| Formula | System | Functional | Remark | Length of the new V-O bond in the product [Å] |
|---|---|---|---|---|
| amorphous SiO2 surface with an OH density of 4.1 nm⁻² | reaction O-H* + O-V(NMe2)3* → (O)2V(NMe2)2* + HNMe2 (later ligand exchange; following O-H* + V(NMe2)4 → O-V(NMe2)3* + HNMe2; the grafted V is bonded to one O of the surface), in-plane supercell area 1.45 nm² | r²SCAN+rVV10 | one patch of a glass that a learned potential made | 1.88 |
| monoclinic HfO2(-111) ALD starting surface with 2.3 terminal hydroxyls and 2.3 bridging hydroxyls (OH) per nm² | reaction O-H* + V(NMe2)4 → O-V(NMe2)3* + HNMe2 (first ligand exchange), in-plane supercell area 1.31 nm² | r²SCAN+rVV10 | - | 1.79 |